## monoclinic TlAuI6 (C2/m), (100) face, t_film = 14.4 Å
DFT (PBEsol) results
surface energy: 0.17 J m-2

## Zr3VTe8 (R-3m), sheet, 1 layer
r2SCAN meta-GGA results
remark: doubtful: the cells may be in different spin or electronic states, so their differences needn't come from the stated change
spin polarisation near the Fermi level: 64.67 %
maximum atom-resolved spin moment: 1.984 μB